DFT results

Calculations on YPdSi (P63/mmc) with DFT (r2SCAN) (remark: doubtful: it relaxed to a cell whose proportions differ from the given one's by over 8%; without LO-TO splitting) yield a highest optical phonon frequency at Γ of 341 cm⁻¹. Calculations on Mn2FeGe (P4/mmm) with DFT-PBEsol yield a local orbital moment on the most magnetic species of 0.023 μB. Calculations on Sc<sub>4</sub>P<sub>2</sub>Se<sub>3</sub> (No. 12) with SevenNet-0 (machine-learned potential) yield a Hill-averaged shear modulus G<sub>H</sub> of 26.23 GPa, an E<sub>VRH</sub> of 65.81 GPa, a VRH Poisson's ratio of 0.255, an aggregate compressional wave velocity V<sub>P</sub> of 4.546 km/s, a transverse sound velocity v<sub>t</sub> of the polycrystalline aggregate of 2.609 km/s and a Debye temperature (elastic) of 303.7 K. Calculations on ordered Ba<sub>0.75</sub>Sr<sub>0.25</sub>PdTe (No. 5) with DFT (r2SCAN) yield a theoretical VBM–CBM gap of 0.51 eV.